Simulation summary

Formula & Symmetry & Case & experimental value & Method & Result \\
\hline
Ir$_4$CuAuZn$_6$ & C2/m & - & - & PET-OMAD-S (machine-learned potential) & bulk modulus B$_0$ 191 GPa \\
TaRhP & Pnma & (001)-oriented surface, 10.7 Å film & bulk TaRhP (C37 (Co2Si type), Pnma): band gap 0 eV (a metal, no gap) & DFT-HSE06 & theoretical band-gap energy 0.00 eV \\